DFT results

HSE06 predicts that CaPb2Te3 (space group Immm) (on the lattice of CaSn2Te3) has a computed band gap of 1.58 eV. PET-OMat-S (machine-learned potential) predicts that HfCrNi6 (space group Pmm2) has an average volume per atom of 11.9 Å3/atom.